In₂SbAs (No. 115), +1% biaxial strain in the (001) plane | PET-OMAD-S (machine-learned potential) | volume: 32 Å³ per atom
Ti₂CSe₂ (No. 139), at 6 GPa | PBE+D3(BJ) | volume: 16 Å³ per atom
Al₅InN₆ (No. 123) | LDA | volume: 9 Å³ per atom
Ga2S2Te (I41md) | PET-MAD-S 1.6 (machine-learned potential) | volume: 26 Å³ per atom
L10-ordered FePd, at 1.5 GPa | MEAM (force field) | volume: 14 Å³ per atom
Li2ZrMoO6 (R3) | PBE | volume: 11 Å³ per atom
PbSnSSe (R3m), at 3 GPa | PET-OMAD-S (machine-learned potential) | volume: 25 Å³ per atom
Pb₃HgS₃Se (No. 6) | PBE | volume: 32 Å³ per atom